First-principles data

La2YAl3O9 in P-3m1, +0.8% [11-20] uniaxial strain by r²SCAN -> unit cell dimension a 5.313 Å, cell parameter along the c axis 6.487 Å, crystallographic density Dx 6.165 g/cc, mean nearest-neighbour (NN) spacing 2.027 Å, minimum distance from O to its nearest neighbors 1.870 Å, maximum distance from O to its first-shell neighbors 1.886 Å
Ba2Au3Sb3O8 in R32, at 5 GPa by GGA-PBE -> unit cell dimension a 8.937 Å, cell parameter along the c axis 11.02 Å, crystallographic density Dx 8.881 g/cc, mean nearest-neighbour (NN) spacing 2.270 Å, maximum distance from Sb to its first-shell neighbors 2.265 Å, ΔV/V0 -4.652 %